{"compound": "LaCoGeH", "space_group": "P4/nmm, No. 129", "method": "DFT-r2SCAN", "maximum magnetic moment on an individual atom [μ_B]": 1.12, "magnetic polarization J [T]": 0.00, "absolute spin polarisation at the Fermi level [%]": 0.0, "energy gain of the FM state over the most stable alternative spin configuration [meV per magnetic atom]": -53}
{"compound": "LiFeO2", "space_group": "Fd-3m, No. 227", "method": "DFT-HSE06", "calculated smallest direct gap [eV]": 2.81, "ρ [g/cm3]": 4.34, "measured": "LiFeO2 (cubic, Fm-3m): density = 4.368 g/cm³ (single crystal)"}